DFT results

Crystal, Space group, System, Functional, Electronic density of states near the Fermi level (within about 0.4 eV) [states/eV per atom]
Ta₄B₃Sn, P6₃/mmc, "neutral vacancy on the B sublattice (VB) (site 1 of 2), 48-atom cell", DFT-PBEsol, 0.318